- Ti5S8 (titanium sulfide) in #6: r2SCAN+rVV10 minimum titanium–sulfur bond distance d_min 2.37 Å
- InGa2UBr8 (indium gallium uranium bromide) in #10: r2SCAN+rVV10 minimum indium–bromine bond distance d_min 2.58 Å, minimum uranium–bromine bond distance d_min 2.89 Å, minimum gallium–bromine bond distance d_min 2.96 Å
- SrNi2Zn2 in I4/mmm: DFT-r2SCAN closest Ni–Ni contact distance 2.37 Å, minimum nickel–zinc bond distance d_min 2.47 Å, minimum strontium–nickel bond distance d_min 3.16 Å
- Ca2ErRuO6 (calcium erbium ruthenium oxide) in #14: DFT-r2SCAN minimum ruthenium–oxygen bond distance d_min 1.95 Å, minimum erbium–oxygen bond distance d_min 2.19 Å, minimum calcium–oxygen bond distance d_min 2.33 Å
- intermetallic SrYbCd2Bi4 in #107: r2SCAN+rVV10 minimum cadmium–bismuth bond distance d_min 3.04 Å, closest Bi–Bi contact distance 3.24 Å, minimum ytterbium–bismuth bond distance d_min 3.34 Å, minimum strontium–bismuth bond distance d_min 3.44 Å
- C7H8N2OS2 in #2: r2SCAN+rVV10 minimum hydrogen–nitrogen bond distance d_min 1.03 Å, minimum carbon–hydrogen bond distance d_min 1.08 Å, minimum carbon–nitrogen bond distance d_min 1.29 Å, minimum carbon–oxygen bond distance d_min 1.35 Å, minimum carbon–sulfur bond distance d_min 1.67 Å
- Ba2SbTeSe5 in #36: r2SCAN+rVV10 minimum antimony–selenium bond distance d_min 2.55 Å, minimum tellurium–selenium bond distance d_min 2.56 Å, minimum barium–selenium bond distance d_min 3.30 Å
- Tl2SnClF5 in I4mm: r2SCAN+rVV10 minimum tin–fluorine bond distance d_min 1.96 Å, minimum tin–chlorine bond distance d_min 2.40 Å, minimum thallium–fluorine bond distance d_min 3.06 Å
- Pt4Cu3Si (platinum copper silicide) in #139: DFT-r2SCAN minimum platinum–copper bond distance d_min 2.56 Å, minimum platinum–silicon bond distance d_min 2.56 Å
- Cs3ZnBr5 in I4/mcm: r2SCAN+rVV10 minimum zinc–bromine bond distance d_min 2.40 Å, minimum cesium–bromine bond distance d_min 3.54 Å
- intermetallic BaMg4Ag in #51: DFT-r2SCAN minimum magnesium–silver bond distance d_min 2.70 Å, minimum barium–silver bond distance d_min 3.37 Å
- intermetallic ScW2 in #227: DFT-r2SCAN closest W–W contact distance 2.69 Å, minimum scandium–tungsten bond distance d_min 3.16 Å
- Ag6Cu3F14 in P3: DFT-r2SCAN minimum copper–fluorine bond distance d_min 1.87 Å, minimum silver–fluorine bond distance d_min 2.34 Å
- intermetallic CoIr in #141: DFT-r2SCAN closest Co–Co contact distance 2.61 Å, minimum cobalt–iridium bond distance d_min 2.61 Å
- Pd2MoO6 (palladium molybdenum oxide) in #136: DFT-r2SCAN minimum molybdenum–oxygen bond distance d_min 1.93 Å, minimum palladium–oxygen bond distance d_min 2.03 Å
- CuRuO4 (copper ruthenium oxide) in #14: r2SCAN+U minimum ruthenium–oxygen bond distance d_min 1.83 Å, minimum copper–oxygen bond distance d_min 1.87 Å